{"formula": "free-standing (101) slab of tetragonal (P42/nmc) HfO₂ with 3 cation layers", "case": "indexed on a 3.6 × 3.6 × 5.2 Å cell, with 4 × (O replaced by 2 F) on each face per 45 Å² cell", "xc": "HSE06 on r2SCAN+rVV10 geometries", "remark": "not checked against measurements; it may have no barrier to the lower form; only metastable; the k-mesh can miss a band edge", "IP (average of both sides) [eV]": 11.47, "E_vac − E_CBM averaged over both faces [eV]": 4.85, "computed energy band gap (counting any surface states) [eV]": 6.62}
{"formula": "free-standing (100) slab of polar orthorhombic (Pca21) Hf₀.₅Zr₀.₅O₂ with 6 cation layers", "case": "polar axis c, Hf and Zr in alternate planes, with 2 HF taken up on each face per 26 Å² cell", "xc": "HSE06 on r2SCAN+rVV10 geometries", "remark": "this method missed its lab check; sensitive to the arrangement of H; the k-mesh can miss a band edge", "bulk-referenced ionization potential of the positively polarized surface [eV]": 8.30, "ionisation potential from the bulk valence band maximum at the negatively polarised face [eV]": 8.50}
{"formula": "a free-standing (010) film of 7 cation layers cut from monoclinic (P21/c) ZrO2", "case": "bare", "xc": "HSE06 on r2SCAN+rVV10 geometries", "remark": "not checked against measurements; the k-mesh can miss a band edge", "IP (average of both sides) [eV]": 8.91, "E_vac − E_CBM averaged over both faces [eV]": 3.83, "computed energy band gap (counting any surface states) [eV]": 5.08}